Simulation summary

In the lab, Be3N2 (Ia-3) shows a formation enthalpy of -135 kcal/mol (298 K). Within PBE, Be3N2 (space group R-3c) is found to have a ΔHf of -0.84 eV atom⁻¹.
NiRuO4H (space group Pm, #6) was studied in r2SCAN+U, where its ΔHf equals -1.11 eV atom⁻¹.